First-principles data

When K5Mn2O12 [P-1] is calculated with r²SCAN, the mean surface energy of the equilibrium shape is 0.25 J/m², the share of the equilibrium shape on its main form of face is 31 %, the flatness of the equilibrium shape is 1.11, the elongation of the equilibrium shape is 1.23, the sphericity of the equilibrium shape is 0.88 and the formation energy of a 5 nm particle is -1.443 eV per atom.
When Zr3Ba4O8Se2 [I4/mmm] is calculated with r²SCAN, the mean surface energy of the equilibrium shape is 0.43 J/m², the share of the equilibrium shape on its main form of face is 67 %, the flatness of the equilibrium shape is 3.65, the elongation of the equilibrium shape is 1, the sphericity of the equilibrium shape is 0.68 and the formation energy of a 5 nm particle is -3.167 eV per atom.
When TiRa4O6 [I4/mmm] is calculated with r²SCAN, the mean surface energy of the equilibrium shape is 0.46 J/m², the share of the equilibrium shape on its main form of face is 48 %, the flatness of the equilibrium shape is 1.76, the elongation of the equilibrium shape is 1, the sphericity of the equilibrium shape is 0.81 and the formation energy of a 5 nm particle is -2.830 eV per atom.
When Pu2C3-type dithorium tricarbide is calculated with r²SCAN, the mean surface energy of the equilibrium shape is 1.33 J/m², the flatness of the equilibrium shape is 1, the elongation of the equilibrium shape is 1 and the formation energy of a 5 nm particle is -0.213 eV per atom.
When SnPdPt2 [P4/mmm] is calculated with r²SCAN, the mean surface energy of the equilibrium shape is 1.51 J/m², the share of the equilibrium shape on its main form of face is 41 %, the flatness of the equilibrium shape is 1.04, the elongation of the equilibrium shape is 1, the sphericity of the equilibrium shape is 0.95 and the formation energy of a 5 nm particle is -0.256 eV per atom.
We ran PBEsol on Tl3Si26 [P-3m1] (remark: with most of the surface rearranged) and found that its mean surface energy of the equilibrium shape is 0.62 J/m², its share of the equilibrium shape on its main form of face is 67 %, its flatness of the equilibrium shape is 3.86, its elongation of the equilibrium shape is 1, its sphericity of the equilibrium shape is 0.67 and its formation energy of a 5 nm particle is 0.186 eV per atom.
We ran r²SCAN on ThRa4O6 [R-3c] and found that its mean surface energy of the equilibrium shape is 0.59 J/m², its share of the equilibrium shape on its main form of face is 46 %, its flatness of the equilibrium shape is 1, its elongation of the equilibrium shape is 1.36, its sphericity of the equilibrium shape is 0.93 and its formation energy of a 5 nm particle is -2.845 eV per atom.
When CoPrSi [P4/nmm] (face: (0 0 1)) is calculated with r²SCAN, the mean surface energy of the equilibrium shape is 0.87 J/m², the share of the equilibrium shape on its main form of face is 57 %, the flatness of the equilibrium shape is 2.84, the elongation of the equilibrium shape is 1, the sphericity of the equilibrium shape is 0.76 and the formation energy of a 5 nm particle is -0.462 eV per atom.
We ran r²SCAN on Zr [Cmcm] and found that its mean surface energy of the equilibrium shape is 1.74 J/m², its share of the equilibrium shape on its main form of face is 21 %, its flatness of the equilibrium shape is 1.02, its elongation of the equilibrium shape is 1.02, its sphericity of the equilibrium shape is 0.96 and its formation energy of a 5 nm particle is 0.343 eV per atom. Measurements on Zr (α (hcp), P63/mmc) find a mean surface energy of 1.9 J/m².
When L12 Pt3Co is calculated with r²SCAN, the mean surface energy of the equilibrium shape is 1.84 J/m², the flatness of the equilibrium shape is 1, the elongation of the equilibrium shape is 1, the sphericity of the equilibrium shape is 0.92 and the formation energy of a 5 nm particle is 0.083 eV per atom.
When NaRhSi [P4/nmm] is calculated with r²SCAN, the mean surface energy of the equilibrium shape is 0.59 J/m², the share of the equilibrium shape on its main form of face is 68 %, the flatness of the equilibrium shape is 4.2, the elongation of the equilibrium shape is 1, the sphericity of the equilibrium shape is 0.65 and the formation energy of a 5 nm particle is -0.478 eV per atom.
We ran r²SCAN on Ir4YCsGe2Si2 [P4/mmm] and found that its mean surface energy of the equilibrium shape is 0.71 J/m², its share of the equilibrium shape on its main form of face is 62 %, its flatness of the equilibrium shape is 3.77, its elongation of the equilibrium shape is 1, its sphericity of the equilibrium shape is 0.71 and its formation energy of a 5 nm particle is -0.621 eV per atom.